DFT results

Task: estimate the HSE06 result for TlGaTe2 [P3m1].
Answer: calculated direct gap E<sub>g</sub>,dir 0.326 eV

Measurements on BaTiO3 (tetragonal, P4mm) find a smallest direct gap of 3.13 eV (single crystal, 298 K, from k^2 extrapolation, optical absorption edge).
Q: What does PBEsol give for rhombohedral barium titanium oxide?
A: The calculated direct gap E<sub>g</sub>,dir is 2.522 eV.

Task: estimate the HSE06 result for BaNiO3 [P63mc, no. 186] (-1% isotropic strain within the (0001) plane).
Answer: calculated direct gap E<sub>g</sub>,dir 3.146 eV

Q: What does r2SCAN+rVV10+SOC give for Ta3Mn3Ir3Al2Tl [Imm2] (-2.25% biaxial strain in the (001) plane)?
A: The calculated direct gap E<sub>g</sub>,dir is 0.411 eV.

Experiment gives unstrained BeO (bromellite, P63mc) a band gap of 10.2 eV.
Task: estimate the HSE06 result for BeO (beryllia) [F-43m, no. 216] ((110) plane strained biaxially by -1%).
Answer: calculated direct gap E<sub>g</sub>,dir 9.629 eV

Q: What does mTASK give for CdMgSi<sub>2</sub>As<sub>4</sub> [I-4, no. 82] (uniaxial strain ∥ [110]: -1.2%)?
A: The calculated direct gap E<sub>g</sub>,dir is 2.462 eV.

Task: estimate the evGW@r2SCAN result for SiBr<sub>2</sub>Cl [C2/m, no. 12] (at a pressure of 2 GPa).
Answer: calculated direct gap E<sub>g</sub>,dir 7.328 eV

Task: estimate the B1WC result for AlGa<sub>3</sub>PSb<sub>3</sub> [Cm, no. 8] ((010) plane strained biaxially by -2%).
Answer: calculated direct gap E<sub>g</sub>,dir 0.761 eV

Q: What does r2SCAN give for IrAsTe [P213] (on the lattice of IrSbTe)?
A: The calculated direct gap E<sub>g</sub>,dir is 1.482 eV.

Q: What does PBEsol give for LaSeO [I4/mmm, no. 139]?
A: The calculated direct gap E<sub>g</sub>,dir is 0.987 eV.

Task: estimate the HISS result for stannite ZnCu<sub>2</sub>GeTe<sub>4</sub> (uniaxial strain ∥ [110]: -1.5%).
Answer: calculated direct gap E<sub>g</sub>,dir 0.893 eV, strain energy per atom 1.419 meV atom⁻¹ and axial stress under uniaxial loading (tensile positive) -1.143 GPa

Task: estimate the HSEsol result for HfZrO<sub>4</sub> (hafnium zirconate) [P2/c, no. 13].
Answer: calculated direct gap E<sub>g</sub>,dir 5.757 eV

Task: estimate the r2SCAN50 result for Sr2SnI6 [C2/m].
Answer: calculated direct gap E<sub>g</sub>,dir 5.319 eV

Q: What does B3LYP give for Nb4Rh4Ga2BiSb [I-4]?
A: The calculated direct gap E<sub>g</sub>,dir is 1.312 eV.

Task: estimate the HSE06 result for Pb<sub>2</sub>GeSe<sub>2</sub>Te [P3m1, no. 156] (lattice fixed to that of Pb<sub>2</sub>SnSe<sub>2</sub>Te).
Answer: calculated direct gap E<sub>g</sub>,dir 1.141 eV

Task: estimate the PBEsol+D4 result for Ca<sub>3</sub>SeC<sub>3</sub> [Cmmm, no. 65] (uniaxial strain ∥ [010]: +0.5%).
Answer: calculated direct gap E<sub>g</sub>,dir 0.418 eV